transition-state theory on optB88-vdW//r2SCAN+rVV10 run on amorphous MoO3 slab with a surface OH density of 4.1 per nm², modeling the native oxide on molybdenum, MoCl5 adsorbed on a full inhibitor layer of bis(dimethylamino)dimethylsilane (bound by SiMe2(NMe2)2 + H* → SiC4H12N* + C2H7N; 2.0 per nm²), cell footprint 1.46 nm², gas pressure set to 10 Pa (remark: not checked against measurements; a structure isn't fully relaxed; one patch of a glass that a learned potential made; with estimated vibrations) finished: lg θeq for molecular adsorption at 400 °C, with no reactions considered = -7.9
transition-state theory on optB88-vdW//r2SCAN+rVV10 run on hydroxylated monoclinic HfO2(-111) slab with a terminal OH density of 2.3 nm⁻² and a bridging OH density of 2.3 nm⁻², reaction Ru(tmm)(CO)3 → RuC7H6O3* (in which the surface's O-H bond parts; Ru(tmm)(CO)3 = tricarbonyl(trimethylenemethane)ruthenium), cell footprint 1.31 nm², gas pressure set to 10 Pa (remark: r2SCAN+rVV10 missed its lab check on sticking probabilities; the product can fall back, so it assumes a further step that takes 1 s) finished: log10 of the net rate per site in s⁻¹ at 150 °C, ignoring competing reactions = -6.8, log10 of the net rate per site in s⁻¹ at 250 °C, ignoring competing reactions = -8.4, log10 of the net rate per site in s⁻¹ at 350 °C, ignoring competing reactions = -9.5, log10 of the net rate per site in s⁻¹ at 450 °C, ignoring competing reactions = -10.2